formula	space group	theory	result
Ti$_2$Ta$_2$O$_9$(1 0 3) surface	I4$_1$/amd	r2SCAN	surface energy 0.97 J/m2
Sr$_7$Mn$_4$O$_{15}$	I4/mmm	r2SCAN+U	net magnetic moment 0.00 μB/atom
Ti$_2$GaB$_2$	P-6m2	PBEsol	volume 11.7 Å³/atom
RuSi$_3$B$_4$C$_3$(0001) surface	P3m1	r2SCAN	surface energy 3.30 J/m2
Lu4GeMo3O14	R3	r2SCAN+U	largest atomic moment 1.09 μB; magnetisation 0.00 T; lead of parallel spins over the best other order -7 meV per magnetic atom
Cu$_2$In$_2$TeS$_3$	C2	r2SCAN+rVV10	formation energy -0.54 eV/atom
ScCr(BO3)2	R-3	r2SCAN, quasi-harmonic to first order	mean linear thermal expansion at 300 K by r2SCAN 4.7 10⁻⁶/K; mean linear thermal expansion from 300 to 1000 K by r2SCAN 6.2 10⁻⁶/K; mean Grüneisen parameter at 300 K by r2SCAN 0.96; thermal pressure coefficient at 300 K by r2SCAN 2.59 MPa/K
ScGe$_2$	Cmcm	r2SCAN	net magnetic moment 0.00 μB/atom